DFT results

| Formula | System | Method | Remark | ⁶⁷Zn C_Q [MHz] |
|---|---|---|---|---|
| low-density amorphous InGaZnO₄ (5.24 g/cm³) | Zn atom (bonded to 4 O at 1.94 to 2.00 Å), quenched sample no. 5, free of defects | HSE06 on r2SCAN geometries | such values missed their lab check; a learned potential made the glass | -10.5 |